Calculated properties

* PbCd3Se2Te2 (space group Pm, #6): GGA-PBE shortest Te nearest-neighbour distance 2.807 Å, longest center-to-vertex distance in the Te coordination polyhedron 3.132 Å
* TaW3Se5Te3 (space group Pm, #6): PBE+D3(BJ) shortest Te nearest-neighbour distance 2.718 Å, longest center-to-vertex distance in the Te coordination polyhedron 2.777 Å
* W4Se5Te3 (space group Cm, #8): PBE+D3(BJ) shortest Te nearest-neighbour distance 2.711 Å, longest center-to-vertex distance in the Te coordination polyhedron 2.724 Å
* SnGe3Te4 (space group Pm, #6): rev-vdW-DF2 shortest Te nearest-neighbour distance 2.765 Å, longest center-to-vertex distance in the Te coordination polyhedron 3.308 Å
* BiSb3SeTe5 (space group Cm): r²SCAN+D3(BJ) shortest Te nearest-neighbour distance 2.991 Å, longest center-to-vertex distance in the Te coordination polyhedron 3.236 Å
* cadmium magnesium zinc telluride (CdMg2ZnTe4) (space group Cm, #8): r²SCAN shortest Te nearest-neighbour distance 2.674 Å, longest center-to-vertex distance in the Te coordination polyhedron 2.838 Å
* Sn6SSe3Te2 (space group C2/m, #12): r²SCAN shortest Te nearest-neighbour distance 3.075 Å, longest center-to-vertex distance in the Te coordination polyhedron 3.190 Å
* WSTe (space group Pm, #6): rev-vdW-DF2 shortest Te nearest-neighbour distance 2.710 Å, longest center-to-vertex distance in the Te coordination polyhedron 2.738 Å